First-principles data

PBEsol on HSE06 geometries run on HfO2 (space group Pca21), Ta on Hf's site, charge 0, spin 1/2, about C1 symmetry, nucleus: Hf with 7 O at 2.04 to 2.23 Å, 3.5 Å from the atom with the most spin (remark: hardly checked against measurements for such a metal; the electron may be partly the host's own; the isotropic part lacks core polarization) finished: A_iso(¹⁷⁷Hf) = 9.96 MHz, axial part (A∥ − A_iso)/2 of the ¹⁷⁷Hf hyperfine tensor = 0.30 MHz
DD-PBE0 on HSE06 geometries run on HfSiO4 (space group I41/amd), P on Si's site next to Y on Hf's site, charge -1, spin 1/2, about C1 symmetry, nucleus: Hf with 8 O at 2.08 to 2.28 Å, 3.45 Å from the atom with the most spin (remark: this charge is never the stable one; the isotropic part lacks core polarization) finished: A_iso(¹⁷⁷Hf) = -7.05 MHz, axial part (A∥ − A_iso)/2 of the ¹⁷⁷Hf hyperfine tensor = 0.27 MHz
HSE run on ordered Hf0.5Zr0.5O2 (space group Pc), complex of La at the Hf position and a missing O atom, polar orthorhombic phase, Hf and Zr in alternate (001) planes, charge +2, spin 1/2, on the O site with 2 Hf and 1 Zr at a mean 2.11 Å, about C1 symmetry, nucleus: Hf with 7 O at 2.01 to 2.24 Å, 2.2 Å from the atom with the most spin (remark: the defect's images may have set the spin's place; the isotropic part lacks core polarization) finished: A_iso(¹⁷⁷Hf) = -22.2 MHz, axial part (A∥ − A_iso)/2 of the ¹⁷⁷Hf hyperfine tensor = -0.81 MHz